clean Si(111)-2×2 with adatoms, band of the Si-H stretch of SiH bonded to four Si (one mode per cell) at the reacting site after the step SiH4(g) → SiH3* + H* (at an adatom and the nearest rest atom (bare Si and bare Si)), 1.5 nm² cell; rev-vdW-DF2 (remark: the product may have lower forms); avg. bond length (stretching bonds) 1.511 angstrom
amorphous SiO2 with 4.1 OH per nm², band of the O-H stretch of hydrogen-bonded OH bonded to Si (the lower in wavenumber of 2 such; one mode per cell) at the reacting site after the step O-SiHCl2* + H2O → O-SiHCl(OH)* + HCl (earlier: SiHCl3 binds at O-H and loses Cl as HCl), 1.5 nm² cell; r2SCAN+rVV10 (remark: one small patch, and a learned potential made the glass; the product may have lower forms); avg. bond length (stretching bonds) 0.990 angstrom; longitudinal Cartesian force constant between the bonded atoms 36.4 eV/Å²; d(H···O) 1.63 angstrom